Calculated properties

Compound  Space group  Functional  Maximum atomic magnetic moment μ_max [μB]  μ_0M_s [T]  Magnitude of the spin polarisation of the Fermi-level density of states [%]  E(lowest non-FM order) − E(FM) [meV per magnetic atom]
yttrium monofluoride (YF)  P-3m1, trigonal  GGA-PBE  0.18  0.00  0.0  -4